Simulation summary

Formula  Symmetry  Method  Result
TaPd2Ni  P4/mmm  HSE03  magnetic moment 0.27 μB per atom
MgCuO2  P4/mmm  BLYP  volume 10.8 Å³ per atom